Relaxed structures from a DFT study of Al on Hf's site next to Nb on Hf's site in HfO2 (P21/c)

They can include metastable forms and reference structures, such as a clean host or a free molecule. Learned potentials proposed many of the starting structures, and made any amorphous part.

A periodic cell (AlHf46NbO96), relaxed in r2SCAN:
144
Lattice="-4.2421 10.3633 -5.2226 4.2421 10.3633 5.2226 11.0983 -5.1817 -5.2226" pbc="T T T"
Nb 7.729 7.458 -8.914
O 6.081 6.677 -8.208
O 6.683 9.12 -7.714
O 6.665 4.15 -7.634
O 8.342 6.794 -7.075
O 8.488 1.732 -7.028
O 3.393 6.886 -7.04
Hf 5.154 2.874 -6.744
Hf -0.032 7.986 -6.746
Hf 5.136 7.957 -6.749
Hf 7.32 0.229 -6.301
Hf 2.204 5.406 -6.31
Hf 2.217 10.571 -6.308
Hf 7.304 10.579 -6.309
Al 7.417 5.272 -6.113
O 9.057 -0.862 -6.025
O 3.906 4.293 -6.018
O 8.997 4.308 -6.015
O -1.206 9.495 -6.005
O 3.921 9.474 -6.014
O 9.008 9.464 -6.018
O 5.849 6.42 -5.475
O 10.907 -3.871 -5.383
O 5.75 1.35 -5.338
O 10.862 1.322 -5.334
O 0.628 6.514 -5.335
O 10.84 6.507 -5.344
O 0.622 11.691 -5.335
O 5.746 11.689 -5.328
O 10.843 11.693 -5.345
O 6.301 3.861 -5.108
O 1.111 9.023 -5.098
O 6.225 9 -5.109
O 8.07 6.027 -4.466
O 8.071 0.882 -4.42
O 2.971 6.073 -4.435
O 2.935 11.228 -4.404
O 8.058 11.226 -4.409
O -2.195 11.282 -4.408
Hf 4.702 4.972 -4.175
Hf 9.778 -0.233 -4.111
Hf 9.771 4.955 -4.136
Hf -0.429 10.134 -4.126
Hf 4.663 10.137 -4.131
Hf 9.78 10.154 -4.128
Hf 9.783 15.357 -4.121
Hf 6.91 7.521 -3.758
Hf 6.888 2.376 -3.702
Hf 11.983 2.37 -3.695
Hf 1.767 7.543 -3.696
Hf 11.985 7.558 -3.704
Hf 1.753 12.733 -3.696
Hf 6.901 12.74 -3.684
Hf 11.999 12.761 -3.696
O 8.547 -1.662 -3.392
O 3.492 3.478 -3.42
O 8.605 3.458 -3.397
O 3.472 8.647 -3.405
O 8.61 8.629 -3.431
O -1.633 8.665 -3.409
O -1.752 13.773 -3.399
O 3.461 13.838 -3.41
O 8.633 13.83 -3.421
O 5.32 6.455 -2.778
O 5.312 1.258 -2.728
O 10.415 1.259 -2.718
O 0.189 6.44 -2.727
O 10.424 6.441 -2.728
O 0.163 11.612 -2.726
O 5.31 11.634 -2.728
O 10.434 11.667 -2.73
O 5.299 16.808 -2.721
O 5.778 -1.258 -2.488
O 0.678 3.926 -2.479
O 5.801 3.932 -2.498
O 10.921 3.919 -2.489
O 0.683 9.108 -2.497
O 5.801 9.116 -2.504
O 10.909 9.128 -2.493
O 0.586 14.254 -2.496
O 5.792 14.294 -2.494
O 2.516 1.708 -1.818
O 7.623 1.717 -1.794
O 12.731 1.715 -1.798
O 2.514 6.88 -1.803
O 7.626 6.889 -1.83
O 12.735 6.907 -1.805
O 2.492 12.088 -1.803
O 7.645 12.1 -1.804
O 2.49 17.257 -1.806
Hf -0.888 2.804 -1.526
Hf 4.232 2.807 -1.534
Hf 9.342 2.805 -1.511
Hf -0.913 8.015 -1.505
Hf 4.241 7.993 -1.535
Hf 9.335 7.99 -1.526
Hf -0.989 13.107 -1.515
Hf 4.219 13.177 -1.523
Hf 1.329 0.205 -1.134
Hf 1.329 5.403 -1.085
Hf 6.448 5.4 -1.099
Hf 11.554 5.401 -1.087
Hf 1.325 10.58 -1.09
Hf 6.457 10.598 -1.106
Hf 1.297 15.744 -1.095
O 3.027 4.28 -0.783
O 8.157 4.307 -0.797
O 13.285 4.323 -0.808
O 3.043 9.488 -0.813
O 8.161 9.491 -0.81
O 3.024 14.675 -0.804
O 4.856 6.491 -0.127
O 9.974 6.518 -0.117
O 4.872 11.699 -0.126
O 5.352 3.842 0.121
O 10.478 3.847 0.122
O 0.24 9.024 0.113
O 5.358 9.018 0.107
O 10.475 9.037 0.115
O 0.229 14.201 0.114
O 5.345 14.219 0.121
O 0.251 19.395 0.127
O 0.254 3.764 0.176
O 2.058 6.028 0.824
O 7.186 6.06 0.795
O 12.284 6.056 0.798
O 2.062 11.231 0.804
O 7.184 11.237 0.801
O 2.053 16.434 0.802
Hf 3.764 4.939 1.093
Hf 8.905 4.966 1.09
Hf 3.787 10.141 1.073
Hf 8.903 10.151 1.087
Hf 3.775 15.337 1.091
Hf 6 7.543 1.516
Hf 11.122 7.564 1.53
Hf 6.018 12.746 1.513
O 2.611 8.632 1.798
O 7.709 8.652 1.811
O 2.606 13.828 1.805
O 4.429 6.421 2.485
O 4.44 11.618 2.473
O 4.918 9.101 2.721
Hf 3.342 7.992 3.705

A periodic cell (AlHf46NbO96, charge -1, net moment 1 μB), relaxed in r2SCAN:
144
Lattice="-4.2421 10.3633 -5.2226 4.2421 10.3633 5.2226 11.0983 -5.1817 -5.2226" pbc="T T T"
Hf 7.678 7.452 -8.906
O 5.94 6.589 -8.146
O 6.659 9.115 -7.716
O 6.7 4.104 -7.647
O 8.487 1.735 -7.027
O 8.352 6.762 -7.01
O 3.352 6.918 -7.021
Hf 5.127 7.939 -6.753
Hf -0.026 7.982 -6.751
Hf 5.169 2.888 -6.738
Hf 7.311 0.236 -6.306
Hf 2.201 5.409 -6.306
Hf 2.218 10.57 -6.305
Hf 7.299 10.574 -6.313
Al 7.452 5.299 -6.115
O 9.023 -0.867 -6.033
O 3.915 4.312 -6.022
O 9.005 4.298 -5.999
O -1.194 9.48 -6.036
O 3.923 9.482 -6.011
O 9.008 9.473 -6.02
O 10.869 -3.868 -5.403
O 5.842 6.435 -5.432
O 10.857 1.34 -5.334
O 5.745 1.359 -5.334
O 0.625 6.514 -5.332
O 10.848 6.502 -5.337
O 0.635 11.697 -5.339
O 5.752 11.695 -5.329
O 10.843 11.702 -5.339
O 6.306 3.87 -5.11
O 1.119 9.022 -5.104
O 6.232 9.007 -5.106
O -2.155 11.228 -4.451
O 8.067 0.895 -4.428
O 8.065 6.01 -4.428
O 2.966 6.072 -4.425
O 2.941 11.232 -4.401
O 8.062 11.234 -4.41
Hf 4.706 4.982 -4.172
Hf 9.771 -0.228 -4.126
Hf 9.779 4.956 -4.127
Hf -0.453 10.144 -4.142
Hf 4.666 10.138 -4.134
Hf 9.783 10.154 -4.13
Nb 9.793 15.368 -4.121
Hf 6.906 7.522 -3.751
Hf 6.889 2.382 -3.702
Hf 11.988 2.372 -3.694
Hf 1.764 7.551 -3.69
Hf 11.985 7.559 -3.708
Hf 1.751 12.736 -3.691
Hf 6.915 12.749 -3.686
Hf 11.989 12.779 -3.686
O 8.531 -1.641 -3.393
O 3.502 3.477 -3.427
O 8.614 3.452 -3.393
O -1.618 8.642 -3.416
O 3.476 8.648 -3.405
O 8.61 8.628 -3.434
O -1.689 13.778 -3.392
O 3.473 13.833 -3.415
O 8.666 13.848 -3.416
O 5.317 6.456 -2.762
O 5.315 1.263 -2.729
O 10.419 1.26 -2.72
O 0.191 6.435 -2.722
O 10.422 6.446 -2.724
O 0.178 11.607 -2.723
O 5.324 11.639 -2.733
O 10.429 11.662 -2.726
O 5.293 16.803 -2.725
O 5.775 -1.249 -2.493
O 0.684 3.928 -2.499
O 5.805 3.938 -2.496
O 10.926 3.926 -2.482
O 0.687 9.104 -2.489
O 5.801 9.119 -2.502
O 10.905 9.128 -2.496
O 0.631 14.256 -2.485
O 5.801 14.297 -2.496
O 2.522 1.718 -1.829
O 7.626 1.72 -1.793
O 12.726 1.726 -1.789
O 2.512 6.89 -1.796
O 7.621 6.902 -1.815
O 12.734 6.909 -1.815
O 2.506 12.084 -1.803
O 7.649 12.118 -1.805
O 2.492 17.254 -1.809
Hf -0.886 2.814 -1.527
Hf 4.232 2.812 -1.533
Hf 9.346 2.808 -1.51
Hf -0.908 8.016 -1.505
Hf 4.237 7.995 -1.528
Hf 9.336 7.993 -1.527
Hf -1.014 13.094 -1.528
Hf 4.224 13.179 -1.526
Hf 1.336 0.222 -1.107
Hf 1.318 5.395 -1.079
Hf 6.444 5.406 -1.09
Hf 11.565 5.412 -1.078
Hf 1.326 10.581 -1.09
Hf 6.461 10.606 -1.11
Hf 1.297 15.744 -1.092
O 3.032 4.29 -0.788
O 8.163 4.313 -0.8
O 13.297 4.338 -0.785
O 3.047 9.491 -0.806
O 8.167 9.506 -0.821
O 3.032 14.678 -0.808
O 4.866 6.507 -0.122
O 9.979 6.52 -0.116
O 4.877 11.704 -0.131
O 0.223 3.825 0.119
O 5.354 3.847 0.122
O 10.486 3.852 0.125
O 0.252 9.03 0.121
O 5.364 9.03 0.11
O 10.467 9.04 0.113
O 0.225 14.204 0.117
O 5.35 14.222 0.113
O 0.237 19.406 0.123
O 2.058 6.033 0.827
O 7.185 6.054 0.802
O 12.303 6.083 0.79
O 2.071 11.238 0.803
O 7.186 11.238 0.797
O 2.049 16.433 0.808
Hf 3.757 4.919 1.112
Hf 8.907 4.967 1.091
Hf 3.795 10.147 1.081
Hf 8.902 10.154 1.088
Hf 3.773 15.342 1.088
Hf 5.995 7.545 1.52
Hf 11.125 7.57 1.53
Hf 6.02 12.751 1.51
O 2.609 8.645 1.81
O 7.716 8.641 1.793
O 2.605 13.832 1.798
O 4.422 6.42 2.494
O 4.449 11.626 2.467
O 4.921 9.098 2.725
Hf 3.346 7.997 3.712

A periodic cell (AlHf46NbO96, charge -2, net moment 2 μB), relaxed in r2SCAN:
144
Lattice="-4.2421 10.3633 -5.2226 4.2421 10.3633 5.2226 11.0983 -5.1817 -5.2226" pbc="T T T"
Hf 7.71 7.491 -8.901
O 6.015 6.599 -8.138
O 6.699 4.068 -7.705
O 6.667 9.127 -7.714
O 8.487 1.741 -7.023
O 8.382 6.783 -7
O 3.374 6.907 -7.026
Hf 5.147 7.933 -6.753
Hf 5.174 2.892 -6.741
Hf -0.018 7.98 -6.747
Hf 7.311 0.239 -6.303
Hf 2.221 5.404 -6.285
Hf 2.221 10.579 -6.312
Hf 7.3 10.577 -6.307
Al 7.468 5.313 -6.079
O 9.029 -0.858 -6.04
O 3.92 4.293 -6.027
O 9.039 4.322 -6.022
O -1.188 9.484 -6.039
O 3.927 9.481 -6.022
O 9.013 9.477 -6.018
O 5.901 6.452 -5.456
O 10.877 -3.871 -5.392
O 10.856 1.341 -5.334
O 5.735 1.363 -5.334
O 0.615 6.509 -5.335
O 10.867 6.504 -5.335
O 0.634 11.698 -5.341
O 5.749 11.694 -5.333
O 10.839 11.697 -5.335
O 6.412 3.883 -5.185
O 1.122 9.018 -5.107
O 6.229 9.007 -5.103
O 8.056 0.89 -4.424
O 8.108 6.021 -4.42
O 2.954 6.074 -4.425
O -2.169 11.217 -4.432
O 2.943 11.235 -4.408
O 8.055 11.227 -4.406
Nb 4.755 4.97 -4.197
Hf 9.762 -0.221 -4.127
Hf 9.796 4.951 -4.13
Hf -0.446 10.145 -4.142
Hf 4.667 10.134 -4.136
Hf 9.774 10.145 -4.125
Hf 9.794 15.365 -4.115
Hf 6.867 2.417 -3.72
Hf 11.991 2.368 -3.695
Hf 1.777 7.538 -3.695
Hf 6.886 7.489 -3.748
Hf 11.991 7.558 -3.702
Hf 1.75 12.738 -3.699
Hf 6.906 12.746 -3.68
Hf 11.985 12.776 -3.688
O 8.549 -1.669 -3.41
O 3.474 3.445 -3.4
O 8.629 3.444 -3.409
O -1.611 8.631 -3.429
O 8.603 8.624 -3.432
O 3.479 8.651 -3.405
O -1.668 13.792 -3.383
O 3.473 13.834 -3.417
O 8.625 13.836 -3.419
O 5.313 1.259 -2.733
O 10.42 1.26 -2.722
O 0.191 6.435 -2.723
O 10.435 6.44 -2.723
O 5.321 6.495 -2.702
O 0.181 11.614 -2.726
O 5.313 11.639 -2.733
O 10.429 11.649 -2.724
O 5.302 16.803 -2.721
O 5.783 -1.254 -2.493
O 0.676 3.929 -2.492
O 5.848 3.916 -2.495
O 10.929 3.92 -2.485
O 0.686 9.115 -2.492
O 5.806 9.129 -2.504
O 10.908 9.123 -2.494
O 0.646 14.263 -2.485
O 5.798 14.296 -2.493
O 2.514 1.711 -1.807
O 7.628 1.72 -1.803
O 12.731 1.719 -1.792
O 2.504 6.905 -1.784
O 7.643 6.882 -1.818
O 12.732 6.915 -1.797
O 2.505 12.088 -1.806
O 7.646 12.102 -1.801
O 2.495 17.254 -1.803
Hf 4.222 2.832 -1.556
Hf -0.881 2.811 -1.523
Hf 9.336 2.806 -1.518
Hf -0.902 8.019 -1.513
Hf 4.249 7.984 -1.53
Hf 9.333 7.992 -1.531
Hf -0.998 13.097 -1.517
Hf 4.228 13.178 -1.525
Hf 1.337 0.215 -1.11
Hf 1.322 5.399 -1.081
Hf 6.434 5.406 -1.103
Hf 11.559 5.403 -1.082
Hf 1.336 10.579 -1.092
Hf 6.46 10.602 -1.109
Hf 1.3 15.745 -1.084
O 3.024 4.292 -0.774
O 8.163 4.314 -0.805
O 13.278 4.322 -0.815
O 3.056 9.504 -0.811
O 8.169 9.5 -0.818
O 3.031 14.674 -0.806
O 4.858 6.503 -0.1
O 9.971 6.524 -0.116
O 4.875 11.698 -0.133
O 0.225 3.83 0.121
O 10.477 3.848 0.122
O 5.355 3.852 0.118
O 0.269 9.024 0.117
O 5.369 9.018 0.108
O 10.473 9.041 0.115
O 0.227 14.201 0.121
O 5.347 14.215 0.114
O 0.252 19.388 0.103
O 2.057 6.03 0.831
O 12.266 6.043 0.804
O 7.185 6.053 0.8
O 2.075 11.233 0.814
O 7.174 11.213 0.808
O 2.049 16.419 0.814
Hf 3.771 4.931 1.111
Hf 8.907 4.967 1.089
Hf 3.802 10.147 1.077
Hf 8.904 10.155 1.09
Hf 3.779 15.339 1.09
Hf 6.001 7.543 1.522
Hf 11.122 7.564 1.53
Hf 6.037 12.757 1.521
O 2.621 8.633 1.797
O 7.724 8.633 1.796
O 2.61 13.825 1.8
O 4.426 6.423 2.503
O 4.44 11.62 2.477
O 4.927 9.099 2.717
Hf 3.349 7.996 3.706
